First-principles data

La3SbBiAs (space group C2/c, no. 15)
functional: DFT-r2SCAN
minimum distance from Bi to its nearest neighbors: 3.252 Å
maximum first-shell bond length around bismuth: 3.352 Å